DFT results

Compound & Case & Method & Remark & Result \\
\hline
amorphous SiO2 with 4.1 OH/nm² & reaction O-[C3H9Si]* + HfCp2Cl2 → O-Hf(C5H5)2Cl* + [C3H9Si]Cl (HfCp2Cl2 = dichlorobis(cyclopentadienyl)hafnium) at a full inhibitor layer of (dimethylamino)trimethylsilane (bound by SiMe3(NMe2) + H* → SiC3H9* + C2H7N; 2.8 per nm²), 1.45 nm² cell, gas at 10 Pa & transition-state theory on rev-vdW-DF2//r²SCAN+rVV10 & not checked against measurements; a higher saddle may lie on the way; one patch of a glass that a learned potential made; the slab has a lower form; with estimated vibrations & Arrhenius activation energy Ea with the adsorbed state as initial state, T = 250 °C 2.76 eV; log10[k(250 °C)/s⁻¹] for the adsorbed precursor state reacting -16.0; log kb (base 10, backward reaction, s⁻¹) at 250 °C -4.0; log10 of the fraction of impinging molecules that react at 250 °C -29.4 \\
a-Si3N4 with 4.3 NH2/nm² and 4.3 NH/nm² & reaction N-H* + MoO2Cl2 → N-MoO2Cl* + HCl at a full inhibitor layer of trichloro(propyl)silane (bound by Si(nPr)Cl3 + H* → SiC3H7Cl2* + HCl; 2.6 per nm²), less one molecule per cell,, 1.16 nm² cell, gas at 10 Pa & transition-state theory on HSE06-D3(BJ)//r²SCAN+rVV10 & not checked against measurements; from a constrained structure, not a true saddle; its edge-sharing tetrahedra may be unusually reactive; one patch of a glass that a learned potential made; the slab has a lower form; with estimated vibrations & Arrhenius activation energy Ea with the adsorbed state as initial state, T = 400 °C 0.83 eV; log10[k(400 °C)/s⁻¹] for the adsorbed precursor state reacting 6.2; log10 of the fraction of impinging molecules that react at 400 °C -6.0 \\
clean Ru(0001) surface & reaction BuCHCH2 → C6H11* + H* (by C-H scission; BuCHCH2 = 1-hexene), 1.01 nm² cell, gas at 10 Pa & transition-state theory on optB88-vdW//r²SCAN+rVV10 & r2SCAN+rVV10 missed its lab check on sticking probabilities & Arrhenius activation energy Ea with the adsorbed state as initial state, T = 250 °C 0.22 eV; log10[k(250 °C)/s⁻¹] for the adsorbed precursor state reacting 11.2; log kb (base 10, backward reaction, s⁻¹) at 250 °C 7.2; log10 of the fraction of impinging molecules that react at 250 °C 0.0 \\
clean W(110) surface & reaction [C4H11O3P]* + Mo(CO)6 → [C4H11O3P]Mo(CO)5* + CO at a full inhibitor layer of butylphosphonic acid (bound by BuPO3H2 → PC4H10O3* + ½ H2; 5.4 per nm²), 1.48 nm² cell, gas at 10 Pa & transition-state theory on rev-vdW-DF2//r²SCAN+rVV10 & not checked against measurements; from a constrained structure, not a true saddle; with estimated vibrations & Arrhenius activation energy Ea with the adsorbed state as initial state, T = 250 °C 5.51 eV; log10[k(250 °C)/s⁻¹] for the adsorbed precursor state reacting -43.1; log10 of the fraction of impinging molecules that react at 250 °C -56.5 \\
amorphous HfO2 with 6.7 OH/nm² & reaction [C6H6N]* + HfCp2Cl2 → Cl* + [C6H6N]Hf(C5H5)2Cl (HfCp2Cl2 = dichlorobis(cyclopentadienyl)hafnium) at a full inhibitor layer of aniline (bound by aniline + OH* → C6H6N* + H2O; 4.2 per nm²), 1.19 nm² cell, gas at 10 Pa & transition-state theory on rev-vdW-DF2//r²SCAN+rVV10 & not checked against measurements; one patch of a glass that a learned potential made; with estimated vibrations & Arrhenius activation energy Ea with the adsorbed state as initial state, T = 250 °C 2.29 eV; log10[k(250 °C)/s⁻¹] for the adsorbed precursor state reacting -8.6; log kb (base 10, backward reaction, s⁻¹) at 250 °C -6.7; Arrhenius activation energy of the gaseous product's desorption step, 250 °C 0.94 eV; 250 °C desorption rate constant of the gaseous product, as log10(k/s⁻¹) 8.8; log10 of the fraction of impinging molecules that react at 250 °C -21.3 \\
hydroxylated monoclinic ZrO2(-111), with 4.5 bridging OH per nm², carrying the product of O-H* + RuO4 → O-RuO3(OH)* & reaction RuO3(OH)* + H2 → (RuO3(OH)·H2)* (with its H-H bond parted), 1.33 nm² cell, gas at 10 Pa & transition-state theory on rev-vdW-DF2//r²SCAN+rVV10 & not checked against measurements & Arrhenius activation energy Ea with the adsorbed state as initial state, T = 250 °C 0.10 eV; log10[k(250 °C)/s⁻¹] for the adsorbed precursor state reacting 10.3; log kb (base 10, backward reaction, s⁻¹) at 250 °C -12.9; log10 of the fraction of impinging molecules that react at 250 °C -3.4 \\
amorphous Al2O3 with 7.2 OH/nm² & reaction CH3O3S* + H2 → MeSO3H + H* at a full inhibitor layer of methanesulfonic acid (bound by MeSO3H + OH* → CH3SO3* + H2O; 3.6 per nm²), 1.11 nm² cell, gas at 10 Pa & transition-state theory on ωB97M-V//r²SCAN+rVV10 & r2SCAN+rVV10 missed its lab check on layers' densities and losses; a lower path may exist; one patch of a glass that a learned potential made; the reference surface relaxed to a lower form; the slab has a lower form & Arrhenius activation energy Ea with the adsorbed state as initial state, T = 250 °C 2.18 eV; log10[k(250 °C)/s⁻¹] for the adsorbed precursor state reacting -10.5; log kb (base 10, backward reaction, s⁻¹) at 250 °C 7.5; log10 of the fraction of impinging molecules that react at 250 °C -24.4 \\